Simulation summary

formula & space group & theory & net spin moment [μB/atom] \\
\hline
Y2Mn2Co15 & R-3m & DFT (r2SCAN) & 1.66 \\